Within MACE-MPA-0 (machine-learned potential), monoclinic ordered Ge0.75Sn0.25 (C2/m) (applied [001]–[010] shear of +1.5%) is found to have a ΔE vs. the undeformed cell of 0.488 meV per atom and a tangential stress of 0.393 GPa.

Pb4SSe2Te (Pmm2) (-3% biaxial strain in the (001) plane) was studied in rev-vdW-DF2, where its ΔE vs. the undeformed cell equals 20.60 meV per atom and its mean biaxial stress (tension positive) equals -3.650 GPa.

rhombohedral PtCu6 (R-3m) (-3% (0001) biaxial strain) was studied in PET-OMat-S (machine-learned potential), where its ΔE vs. the undeformed cell equals 22.57 meV per atom and its mean biaxial stress (tension positive) equals -10.45 GPa.

Within optB88-vdW, trigonal ordered Zr0.5Ti0.5SSe (P3m1) ((0001) biaxial strain, ε∥ = -3%, ε⊥ = 0) is found to have a ΔE vs. the undeformed cell of 17.87 meV per atom and a mean biaxial stress (tension positive) of -4.377 GPa.

Within DFT (PBE), CuPt-ordered GaP0.5As0.5 (uniaxial strain ε = +1.6% along [0001]) is found to have a ΔE vs. the undeformed cell of 2.178 meV per atom and a uniaxial stress σ (positive in tension) of 2.103 GPa.

Within rVV10, monoclinic SnZnS2 (Pm) (uniaxial strain ε = +2% along [100]) is found to have a ΔE vs. the undeformed cell of 0.535 meV per atom and a uniaxial stress σ (positive in tension) of 0.319 GPa.

Within MEAM (force field), tetragonal TiNiAl2 (I4/mmm) (uniaxial strain ε = +4.5% along [001]) (remark: doubtful: it relaxed to a cell whose proportions differ from the given one's by over 8%) is found to have a ΔE vs. the undeformed cell of 3.043 meV per atom and a uniaxial stress σ (positive in tension) of 1.116 GPa.

orthorhombic Sr2PdO3 (Immm) (uniaxial strain ε = +2% along [001]) was studied in r2SCAN meta-GGA, where its ΔE vs. the undeformed cell equals 3.984 meV per atom and its uniaxial stress σ (positive in tension) equals 4.241 GPa.

NbMoRuCo (Pmmm) (-1.2% biaxial strain in the (001) plane) was studied in DFT (PBE) (remark: doubtful), where its ΔE vs. the undeformed cell equals 3.212 meV per atom.

Within GFN1-xTB (tight binding), tetragonal ordered Zr0.5Ti0.5Se2 (I-4m2) ([100] axis strained by +3%, remaining dimensions unchanged) (remark: doubtful: the cell isn't fully relaxed) is found to have a ΔE vs. the undeformed cell of 42.63 meV per atom and a uniaxial stress σ (positive in tension) of 3.399 GPa.

rhombohedral ordered Tl2CTe0.5Se0.25S0.25 (R3m) (-1% (11-20) biaxial strain) was studied in PET-OMat-S+D3(BJ) (machine-learned potential), where its ΔE vs. the undeformed cell equals 1.622 meV per atom and its mean biaxial stress (tension positive) equals -1.030 GPa.

Within DFT (PBE), SnGeSi6 (Amm2) (+1.6% uniaxial strain along [010]) is found to have a ΔE vs. the undeformed cell of 2.333 meV per atom and a uniaxial stress σ (positive in tension) of 2.055 GPa.